According to r²SCAN+rVV10, BaSrPtAl (space group R3m) has a PDOS(EF) of barium 5d orbitals per eV per atom of Ba of 0.81, a PDOS(EF) of strontium 4d orbitals per eV per atom of Sr of 0.54, a PDOS(EF) of platinum 5d orbitals per eV per atom of Pt of 0.21 and a PDOS(EF) of aluminum 3p orbitals per eV per atom of Al of 0.72.

According to r2SCAN meta-GGA, Sc3Pd2Al4 (space group C2/m) has a PDOS(EF) of scandium 3d orbitals per eV per atom of Sc of 0.69, a PDOS(EF) of palladium 4d orbitals per eV per atom of Pd of 0.14 and a PDOS(EF) of aluminum 3p orbitals per eV per atom of Al of 0.27.

According to r2SCAN meta-GGA, La5In4Ga (space group P4/mmm) has a PDOS(EF) of lanthanum 5d orbitals per eV per atom of La of 0.56, a PDOS(EF) of lanthanum 4f orbitals per eV per atom of La of 0.057, a PDOS(EF) of indium 5s orbitals per eV per atom of In of 0.033, a PDOS(EF) of indium 5p orbitals per eV per atom of In of 0.21, a PDOS(EF) of gallium 4s orbitals per eV per atom of Ga of 0.034 and a PDOS(EF) of gallium 4p orbitals per eV per atom of Ga of 0.21.

According to r2SCAN meta-GGA, YCuAl (space group P-62m) has a PDOS(EF) of yttrium 4d orbitals per eV per atom of Y of 0.91, a PDOS(EF) of copper 3d orbitals per eV per atom of Cu of 0.092 and a PDOS(EF) of aluminum 3p orbitals per eV per atom of Al of 0.49.